Computed values

We ran PBE on a (001)-oriented Sc2TaNbO8 surface in Immm (10.3 Å thick film) and found that its computed band-gap energy is 2.13 eV.
We ran PBE+D3 on a (010)-oriented Cd2Zn2Se3Te surface in Cm (4.2 Å thick film) and found that its computed band-gap energy is 2.46 eV.
We ran r²SCAN on Al3B3N3SbP2 in P-62m and found that its computed band-gap energy is 0.00 eV.
We ran PBE+D4 on CaMgCl4 in C2/m and found that its computed band-gap energy is 4.76 eV.